DFT-r2SCAN gives 4H-SiC a calculated Eg (direct) of 3.776 eV. When SiC (cubic, F-43m) is measured, the smallest direct gap is 6.0 eV (300 K).
PET-MAD-S 1.6 (machine-learned potential) predicts that Na3LiAgCl3Br2 in Imm2 has a cell volume per atom of 22.5 Å³ per atom.
WC predicts that NbC in No. 71 has a calculated energy band gap of 0.00 eV. Experiment gives NbC (NaCl type, Fm-3m) a band gap of 0 eV (a metal, no gap).
DFT-r2SCAN predicts that a D022 NbPd3(100) slab in No. 139 (slab thickness = 5.9 Å) has a work function of 4.55 eV.